DFT results

- Ge3SiC4 [P-6m2], neutral Si vacancy, 32-atom cell, from the pure elements: r²SCAN+rVV10 formation energy E$_f$ 7.95 eV
- Hf$_4$MgN$_5$ [I4/m], neutral N interstitial, relative to the pure elements, supercell of 30 atoms: PBEsol formation energy E$_f$ 3.56 eV
- Ti5Se8 [C2/m], neutral Se vacancy (site 1 of 3), 26-atom cell, Se-rich: PBEsol formation energy E$_f$ 3.39 eV
- AgAu$_2$Pd$_5$ [Pbam], neutral Pd vacancy (site 3 of 3), relative to the pure elements, supercell of 32 atoms: r²SCAN+SOC (remark: doubtful: it includes the strain energy of another functional's geometry) formation energy E$_f$ 1.17 eV
- SnGa$_4$Zn$_3$Ba$_2$ [P-4m2], neutral Ba interstitial, relative to the pure elements, supercell of 30 atoms: HSE06 (remark: doubtful: it includes the strain energy of another functional's geometry) formation energy E$_f$ 2.89 eV
- Zn$_3$Cd$_2$Mg$_2$O$_7$ [R3m], neutral Mg vacancy (site 1 of 2), relative to the pure elements, supercell of 42 atoms: LDA (remark: doubtful: it includes the strain energy of another functional's geometry) formation energy E$_f$ 8.92 eV
- AgRb$_2$Cl$_7$ [C2/m], neutral Ag vacancy, relative to the pure elements, supercell of 40 atoms: PET-OMat-S (machine-learned potential) formation energy E$_f$ 1.62 eV
- CoCr$_2$B$_2$ [P4/mbm], neutral Co vacancy, relative to the pure elements, supercell of 40 atoms: r2SCAN formation energy E$_f$ 1.94 eV
- SnGe$_7$Si$_4$ [Pm], neutral Si on the Ge site (site 1 of 7), relative to the pure elements, supercell of 24 atoms: SevenNet-0 (machine-learned potential) formation energy E$_f$ 0.04 eV
- MnS$_2$ [Pm], neutral Cu at an interstitial site, in the manganese-rich limit, using a cell of 24 atoms: MACE-MPA-0 (machine-learned potential) (remark: doubtful: it includes the strain energy of another functional's geometry) formation energy E$_f$ -0.24 eV
- Ti$_3$CN$_2$ [P4/nmm], neutral Ti vacancy (next to 6 N), relative to the pure elements, supercell of 48 atoms: PBEsol formation energy E$_f$ 4.04 eV
- MnZr$_3$Sc$_3$As$_2$ [P31m], neutral Zr interstitial, relative to the pure elements, supercell of 27 atoms: LDA (remark: doubtful: it includes the strain energy of another functional's geometry) formation energy E$_f$ 2.57 eV
- Ni$_4$Zr$_3$Ge$_2$Si$_2$ [C2/m], neutral H at an interstitial site, relative to the pure elements, supercell of 33 atoms: MACE-MPA-0 (machine-learned potential) formation energy E$_f$ 0.42 eV
- SnRh$_2$Cr [I4/mmm], neutral Rh on the Sn site, relative to the pure elements, supercell of 32 atoms: PBEsol formation energy E$_f$ 1.51 eV
- TiZrN [C2/m], neutral Zr vacancy, relative to the pure elements, supercell of 36 atoms: vdW-DF2 (remark: doubtful: it includes the strain energy of another functional's geometry) formation energy E$_f$ 2.76 eV
- HfPd2In [P4/mmm], neutral Hf-on-Pd antisite, 32-atom cell, from the pure elements: HSE06 (remark: doubtful: it includes the strain energy of another functional's geometry) formation energy E$_f$ 1.95 eV
- BiIrSc$_2$O$_8$ [Cmmm], neutral Bi on the Sc site, relative to the pure elements, supercell of 24 atoms: HSE06 (remark: not the ground state; doubtful: it includes the strain energy of another functional's geometry) formation energy E$_f$ 7.46 eV
- NbHf$_4$TiC$_6$ [P3m1], neutral C vacancy (site 4 of 6), relative to the pure elements, supercell of 48 atoms: PET-OMAD-S (machine-learned potential) formation energy E$_f$ 1.23 eV
- Sn$_3$Zr$_5$S [P6$_3$/mcm], neutral S vacancy, relative to the pure elements, supercell of 36 atoms: PET-MAD-S 1.6 (machine-learned potential) formation energy E$_f$ 2.91 eV
- Ta$_3$Sc$_2$C$_4$ [C2/m], neutral Sc vacancy, relative to the pure elements, supercell of 27 atoms: r2SCAN formation energy E$_f$ 5.06 eV
- Cd$_3$PbS$_4$ [Pm], neutral Cd on the Pb site, relative to the pure elements, supercell of 32 atoms: r2SCAN formation energy E$_f$ -0.76 eV
- Zn$_3$Hg$_3$SeTe$_5$ [Pm], neutral Hg vacancy (site 2 of 3), relative to the pure elements, supercell of 24 atoms: HSE06 (remark: doubtful: it includes the strain energy of another functional's geometry) formation energy E$_f$ 2.34 eV
- Ba2Ga3Al4Ge [P-4m2], neutral Ga-on-Al antisite (site 3 of 3), 40-atom cell, from the pure elements: MACE-MPA-0 (machine-learned potential) formation energy E$_f$ -0.19 eV
- CuNi$_4$Ca$_2$Ge$_3$ [P-4m2], neutral Ni on the Ge site (4-fold site), relative to the pure elements, supercell of 30 atoms: HSE06 (remark: doubtful: it includes the strain energy of another functional's geometry) formation energy E$_f$ 1.60 eV
- InAgAu$_2$Sb [P3m1], neutral Sb on the In site, relative to the pure elements, supercell of 30 atoms: PET-OMat-S (machine-learned potential) formation energy E$_f$ 0.45 eV
- Mo$_2$WTa [P4/mmm], neutral Ta vacancy, relative to the pure elements, supercell of 32 atoms: HSE06 (remark: doubtful: it includes the strain energy of another functional's geometry) formation energy E$_f$ 5.85 eV
- AlRh$_2$Mg$_2$ [P4/mbm], neutral Mg vacancy, relative to the pure elements, supercell of 40 atoms: PBEsol formation energy E$_f$ 2.61 eV
- V-phase AlSc$_2$Si$_2$, neutral Si vacancy, relative to the pure elements, supercell of 30 atoms: HSE06 (remark: doubtful: it includes the strain energy of another functional's geometry) formation energy E$_f$ 2.03 eV
- Pt$_7$Mo [I4/mmm], neutral Pt vacancy (next to 12 Pt), in the platinum-rich limit, using a cell of 40 atoms: PET-MAD-S 1.6 (machine-learned potential) formation energy E$_f$ 1.34 eV
- NbZr$_4$N$_5$ [R-3m], neutral Zr vacancy (site 2 of 2), relative to the pure elements, supercell of 30 atoms: WC (remark: doubtful: it includes the strain energy of another functional's geometry) formation energy E$_f$ 3.80 eV
- willemite-II Si$_3$N$_4$, neutral Si vacancy, in the nitrogen-rich limit, using a cell of 28 atoms: r²SCAN+D3(BJ) (remark: doubtful: it includes the strain energy of another functional's geometry) formation energy E$_f$ 7.92 eV
- KH [Fm-3m], neutral K interstitial, 32-atom cell, H-rich: LDA (remark: doubtful: it includes the strain energy of another functional's geometry) formation energy E$_f$ 2.60 eV